Calculated properties

| Crystal | Space group | System | Method | Calculated band gap [eV] |
|---|---|---|---|---|
| Ag2CuSn | Fm-3m | at 4 GPa | OFR2 | 0.00 |
| CdGeTeO6 | P-31m | - | MS0 | 0.00 |